HSE gives NaCaOsReO6 (P2_1) a computed band gap of 1.03 eV.
r²SCAN predicts that NaCaAs (P4/nmm) has a volume of 24.5 Å³/atom.
r²SCAN predicts that the (113) surface of Rh3PtAl4 (P4/mmm) has a surface energy of 1.81 J/m2.
r²SCAN gives Ag3InGeO5 (P4/nmm) a density of 7.19 g/cm³, an energy above competing phases of 204 meV/atom, a cohesive energy of 3.80 eV/atom and a states at Fermi level of 0.18 per eV per atom.